* β-GaS, B-for-Ga substitution, 1 in 16: r2SCAN+D3(BJ) substitution energy 1.62 eV
* beta-SeO2 (Pmc21, orthorhombic), Ti-for-Se substitution (site 2 of 2), 1 in 8: SevenNet-0 (machine-learned potential) (remark: doubtful: it includes the strain energy of another functional's geometry) substitution energy -6.45 eV
* Ti6Ta2Si5Ge3 (Pm, monoclinic), Mo-for-Ta substitution (next to 3 Ge, 5 Si, 2 Ta and 2 Ti), 1 in 4: vdW-DF-cx (remark: doubtful: it includes the strain energy of another functional's geometry) substitution energy 0.37 eV
* M-type LuTaO4 (C2/c), S substituting for O (3-fold site), 1 in 16: r2SCAN+D3(BJ)-ATM substitution energy 4.45 eV
* Hf4ZrS8Te2 (P3m1), Se substituting for S (site 2 of 8), 1 in 24: rVV10 substitution energy 0.61 eV
* Ba2YHfO6 (Fm-3m), Mo substituting for Hf, 1 in 4: DFT (PBEsol) (remark: doubtful) substitution energy -0.23 eV
* CdI2-type SiS2 (P-3m1), Se substituting for S, 1 in 36: r2SCAN+D3(BJ) substitution energy 0.60 eV
* InSc2C (R-3m, rhombohedral), Zn-for-In substitution, 1 in 7: MACE-MPA-0 (machine-learned potential) substitution energy 0.62 eV
* Fe2Si (P-3m1, trigonal), vanadium-for-Fe substitution (next to 2 Fe and 6 Si), 1 in 24: SevenNet-l3i5 (machine-learned potential) substitution energy 0.15 eV
* AuSrF4 (I4/mcm, tetragonal), Se-for-F substitution, 1 in 16: r2SCAN meta-GGA substitution energy 3.23 eV
* NaBaAgSnSe4 (I-4), Sr substituting for Na, 1 in 4: r2SCAN meta-GGA substitution energy -0.60 eV
* A15 PdV3, Na-for-vanadium substitution, 1 in 24: r2SCAN+rVV10 substitution energy 2.91 eV